Simulation summary

| Formula | Space group | Case | Theory | Remark | Result |
|---|---|---|---|---|---|
| Hf0.75Zr0.25O2:Ga (12.5 cat%) in the monoclinic P21/c phase with compensating V_O on 3.12% of sites | - | fully relaxed Hf21Zr7Ga4O62 supercell, one special quasi-random structure | LDA | not checked against measurements | mean optical permittivity 4.94 |
| the reaction CH2C* → CH2* + C* on Al/Cu-terminated η2-CuAl(001) (axes b < c < a) | - | - | rev-vdW-DF2 | this method missed its lab check | activation barrier from the adsorbed reactant 1.95 eV |
| amorphous oxide of In and Zn in the atomic ratio 1:3 | - | Zn atom (with a share of the trapped electrons; neighbours O at 1.88, 1.91 and 1.94 Å; nearest metal Zn at 2.80 Å; 2.42 Å from the defect) at an O vacancy (charge 0; the missing O was bonded to 2 In and 2 Zn; nearest metals Zn at 1.8 Å, In at 2.2 Å, In at 2.2 Å, Zn at 2.4 Å and Zn at 3.1 Å) | LAK ΔSCF on r2SCAN geometries | not checked against measurements; a learned potential made the glass; it may ionize in a larger cell | core-level Zn 2p binding-energy shift (relative to its element's mean in the defect-free film) 0.40 eV |
| tetragonal moly disilicide | I4/mmm, no. 139 | osmium hopping between interstitial positions | r2SCAN | - | magnetic moment of Os (at the transition state) 0 μB; relaxation volume (at the transition state) 27.1 Å³; shortest Os-Si distance (at the transition state) 2.19 Å; shortest Os-Mo distance (at the transition state) 2.45 Å |